Q: What does DFT (PBEsol) give for the (10-10) facet of hexagonal RhB (11.6 Å thin film)?
A: The density of states within about 0.2 eV of the Fermi level is 0.203 states/eV per atom.

Task: estimate the HSE06 hybrid DFT result for the (10-11) facet of hexagonal Co6 Ge6 Ta1 (P6/mmm) (3.7 Å thin film).
Answer: density of states within about 0.2 eV of the Fermi level 0.361 states/eV per atom

Task: estimate the r2SCAN meta-GGA result for the (001) facet of tetragonal Ge3 Nb1 Ta4 (I4/mcm) (11.4 Å thin film).
Answer: density of states within about 0.2 eV of the Fermi level 0.466 states/eV per atom

Q: What does DFT (PBEsol) give for Pd7In (I4/mmm)?
A: The density of states within about 0.2 eV of the Fermi level is 1.276 states/eV per atom, the shear modulus (Hill average) is 52.67 GPa, the Young's modulus (Hill average) is 144.6 GPa, the elastic constant C11 is 222.6 GPa, the elastic constant C12 is 174.3 GPa and the elastic constant C13 is 169.3 GPa.

Task: estimate the r2SCAN meta-GGA result for the (11-20) facet of trigonal Al1 Cu1 Pt1 (P-3m1) (4.2 Å thin film) (remark: doubtful).
Answer: density of states within about 0.2 eV of the Fermi level 0.417 states/eV per atom

Task: estimate the N12 result for the (110) surface of inverse Heusler Mn2CoGa (F-43m) (8.0 Å film) (remark: doubtful).
Answer: density of states within about 0.2 eV of the Fermi level 1.058 states/eV per atom, spin polarisation near the Fermi level 18.14 % and largest spin moment on one atom 3.031 μB

Q: What does DFT (PBEsol) give for the (001) facet of monoclinic Ir1 Nb1 (P21/m) (4.9 Å thin film)?
A: The density of states within about 0.2 eV of the Fermi level is 0.709 states/eV per atom.

Task: estimate the vdW-DF2 result for a (110)-oriented film of Fe1 Ga1 V1 (approximately 10 Å thick, with In on the outermost Ga sites).
Answer: density of states within about 0.2 eV of the Fermi level 0.839 states/eV per atom, spin polarisation near the Fermi level 0.71 % and largest spin moment on one atom 0.449 μB

Q: What does MS-PBEl give for the (010) facet of orthorhombic Co1 Si1 Zr2 (Pmc21) (15.9 Å thin film)?
A: The density of states within about 0.2 eV of the Fermi level is 1.026 states/eV per atom.

Q: What does DFT (PBEsol) give for the (001) facet of cubic Hf1 Po1 (Fm-3m) (11.9 Å thin film)?
A: The density of states within about 0.2 eV of the Fermi level is 0.983 states/eV per atom.

Q: What does HSE06 hybrid DFT give for the (11-20) surface of BaPtAl2 (R3m) (6.5 Å film) (remark: doubtful)?
A: The density of states within about 0.2 eV of the Fermi level is 0.681 states/eV per atom.

Task: estimate the rev-vdW-DF2 result for rhombohedral ordered InAs0.2Sb0.8 (R-3m).
Answer: density of states within about 0.2 eV of the Fermi level 0.595 states/eV per atom

Task: estimate the HISS result for tetragonal Fe5 Pd4 Pt1 (P4/mmm).
Answer: density of states within about 0.2 eV of the Fermi level 0.315 states/eV per atom, spin polarisation near the Fermi level -41.19 % and largest spin moment on one atom 3.519 μB

Task: estimate the HSE06 hybrid DFT result for the (11-20) facet of rhombohedral Ba1 Cu2 Ni1 (R3m) (8.3 Å thin film).
Answer: density of states within about 0.2 eV of the Fermi level 0.371 states/eV per atom

Q: What does HSEsol give for the (001) facet of tetragonal Ca4 N1 Sn2 (I41/amd) (14.3 Å thin film)?
A: The density of states within about 0.2 eV of the Fermi level is 0.596 states/eV per atom.

Task: estimate the r2SCAN meta-GGA result for the (100) facet of monoclinic Mo1 Ru1 (C2) (3.5 Å thin film).
Answer: density of states within about 0.2 eV of the Fermi level 1.091 states/eV per atom

Task: estimate the HSE12 result for a (0001) film of Pt2Cu (about 13 Å thick, with Ni for the outermost Pt) (remark: doubtful).
Answer: density of states within about 0.2 eV of the Fermi level 0.305 states/eV per atom

Task: estimate the HISS result for rhombohedral Al1 Cu2 Pt1 Sc4 (R-3m).
Answer: density of states within about 0.2 eV of the Fermi level 0.528 states/eV per atom

Q: What does SCAN+rVV10 give for the (11-20) surface of ZrCuSn (P-6m2) (8.8 Å film)?
A: The density of states within about 0.2 eV of the Fermi level is 0.548 states/eV per atom.

Q: What does MS-B86bl give for the (001) facet of cubic Ag1 Ni4 S8 (F-43m) (4.8 Å thin film)?
A: The density of states within about 0.2 eV of the Fermi level is 0.462 states/eV per atom.

Q: What does r2SCAN meta-GGA give for the (101) facet of tetragonal Al3 Ru2 Zn1 (P4/mmm) (8.7 Å thin film)?
A: The density of states within about 0.2 eV of the Fermi level is 0.358 states/eV per atom.

Q: What does DFT-LDA give for the (11-20) surface of Fe2CoNi (R3m) (4.9 Å film) (remark: doubtful: the cells may differ in a second way, such as a distortion that only some of them made, so their differences needn't come from the stated change)?
A: The density of states within about 0.2 eV of the Fermi level is 1.203 states/eV per atom and the spin polarisation near the Fermi level is -70.97 %.

Q: What does HSE12s give for the (11-20) facet of rhombohedral C4 Hf1 V3 (R-3m) (7.5 Å thin film)?
A: The density of states within about 0.2 eV of the Fermi level is 0.315 states/eV per atom.

Q: What does DFT-LDA give for the (100) facet of orthorhombic ordered Zr0.5Ti0.5Si (Pmn21) (3.7 Å thin film)?
A: The density of states within about 0.2 eV of the Fermi level is 0.760 states/eV per atom.

Q: What does r2SCAN+rVV10 give for the (110) surface of NiB (I41/amd) (5.2 Å film)?
A: The density of states within about 0.2 eV of the Fermi level is 0.422 states/eV per atom.

Task: estimate the AM05 result for the (100) facet of tetragonal Al1 Pd1 Rh1 Zr1 (I-4m2) (6.2 Å thin film).
Answer: density of states within about 0.2 eV of the Fermi level 0.697 states/eV per atom

Task: estimate the r2SCAN+D3(BJ) result for the (11-20) surface of HfWN (P3m1) (7.8 Å film).
Answer: density of states within about 0.2 eV of the Fermi level 0.545 states/eV per atom

Q: What does r2SCAN meta-GGA give for the (110) facet of tetragonal Ga4 Mn5 Zn1 (P4/mmm) (7.6 Å thin film)?
A: The density of states within about 0.2 eV of the Fermi level is 0.538 states/eV per atom, the spin polarisation near the Fermi level is -38.82 % and the largest spin moment on one atom is 4.123 μB.

Q: What does TM give for the (001) facet of tetragonal Ga1 Nb1 (I41/amd) (19.7 Å thin film)?
A: The density of states within about 0.2 eV of the Fermi level is 0.557 states/eV per atom.

Task: estimate the DFT (PBEsol) result for a (10-11)-oriented film of B2 Hf1 (approximately 15 Å thick, with V on the outermost Hf sites).
Answer: density of states within about 0.2 eV of the Fermi level 0.212 states/eV per atom

Q: What does HSE06 hybrid DFT give for the (11-20) surface of TiNb2N3 (P-6m2) (4.4 Å film)?
A: The density of states within about 0.2 eV of the Fermi level is 0.423 states/eV per atom.

Task: estimate the r2SCAN+SOC result for the (11-20) facet of trigonal P2 Pt2 Sr1 Y1 (P-3m1) (8.2 Å thin film).
Answer: density of states within about 0.2 eV of the Fermi level 0.548 states/eV per atom